Simulation summary

According to r²SCAN+rVV10//rev-vdW-DF2, the reaction MoH2Cp2* → MoH2(Cp)* + (Cp)* on Mo(110) precovered with 1.7 (Cp) per nm² (1.75 nm² cell) (remark: the same calculation in rev-vdW-DF2 missed its lab check on clean surfaces' barriers; the barrier may be far too high, as the path may not begin at the reactant's lowest pose) has an ETS − EIS, with the adsorbed reactant as initial state of 1.07 eV and a transition-state energy relative to the gas-phase reactant of -3.54 eV.

According to HSE06 on r²SCAN geometries, an O atom (bonded to 2 In and 1 Ga; 3.73 Å from the defect) at interstitial H (charge -1; as a hydroxyl; nearest metals Ga at 2.4 Å, In at 2.6 Å, In at 2.7 Å, In at 2.8 Å and In at 3.2 Å) in amorphous In-Ga-Zn oxide (In:Ga:Zn = 4:1:1) (remark: such values missed their lab check; a learned potential made the glass; metals trap two of the electrons, and in HSE06 such forms are almost never as stable as charge +1; includes a lasting rearrangement of the glass) has a ¹⁷O NMR quadrupolar coupling parameter C_Q of 6.04 MHz.

According to ωB97M-V/SMD//B3LYP-D4, the third intermediate in the aqueous cleavage of the Si-O bond of SiF2-O in the ring SiF2O(SiH2O)3 (a cluster model of SiO2) by F⁻ (3 further explicit waters, etchant at 1 mol/L, associative path; at this point: adduct) has a Wiberg bond order between the central Si and the leaving O of 0.32, an IAO atomic charge at the Si centre of 1.94 e and an intrinsic atomic orbital (IAO) charge of the departing oxygen of -0.84 e.

At the HSE06 hybrid DFT level, a nickel interstitial defect in tungstenite (tungsten disulfide) [P63/mmc, #194] (remark: a lower state may be missing; a further charge may be stable; this method missed its lab check) shows a most positive stable charge of 1 e and a lowest stable net charge of 0.00 e.

According to transition-state theory on HSE06-D3(BJ)//r²SCAN+rVV10, the etch step (*Si)2(*SiCl)Si• + CH2F2(g) → (*Si)2(*SiCl)SiF + CH2F(g) (the dangling bond taking F from CH2F2) on Cl-terminated Si(100)-(2×1) (one Cl per dimer atom) (cell area 1.18 nm²) (remark: this method missed its lab check on barriers; its electronic state is in doubt; semilocal DFT tends to lower or remove radicals' barriers) has a log10 reaction rate (s⁻¹ per free site, from gas, 1 Torr, 25 °C) of -10.0, a log10 reaction rate (s⁻¹ per free site, from gas, 1 Torr, 250 °C) of -4.3, a log10 reaction rate (s⁻¹ per free site, from gas, 1 Torr, 600 °C) of -1.0, a log₁₀ of the surface reaction rate constant k (s⁻¹) from the adsorbed state at 25 °C of -2.4 and a log₁₀ of the surface reaction rate constant k (s⁻¹) from the adsorbed state at 250 °C of 4.2.

At the PBEsol ΔSCF on r²SCAN+rVV10 geometries level, a surface Zn atom (bonded to 4 O; 1.3 Å below the adsorbate-free surface's top heavy atom; one of 2 alike) beside reacted EtOH (split into C2H5O (on Zn) and H (on O)) on ZnO(0001) (wurtzite, hydroxylated, 5.6 bridging OH/nm²) (surface concentration Γ = 0.92 nm⁻²) (remark: the slab has an unscreened polarization field; the slab's own field lowers the top's lines by roughly 0.2 eV against the substrate's; other products may be lower) shows a zinc 2p3/2 core-electron binding energy shift (ΔCEBE) from the same level in the substrate of 0.55 eV.

According to r²SCAN + Boltzmann transport, hcp Ru(10-10) with a thin RuO2 capping layer generated by melt-quench (overlayer of 42 atoms/nm², averaged over 2 samples, substrate cut with a first interlayer spacing of 0.78 Å, surface cell area 92 Å²) (remark: this method missed its lab check; a learned potential made the layer) has a degree of diffuse electron scattering, 1 - p (0 when purely specular) of 0.785, a ⟨Δρ·d⟩ per surface, average over current directions, thick film of 5.31 μΩ cm nm, a resistivity size-effect coefficient per surface, Δρ × t, thick-film limit, transport along [1-210] of 7.20 μΩ cm nm and a resistivity size-effect coefficient per surface, Δρ × t, thick-film limit, transport along [0001] of 3.43 μΩ cm nm.

At the r²SCAN+rVV10 level, the reaction Si-O + H2S → Si-SH + H-O of one molecule with one Si-O bond in a-SiO2 (site selected as typical, Si–O distance 1.62 Å, first shell of 4 O for the attacked Si and 2 Si for the leaving O, Si–O–Si = 142°) (remark: this method missed its lab check on reaction energies; a learned potential made the glass) shows an E(product) − E(empty glass) − E(free molecule) of 1.47 eV.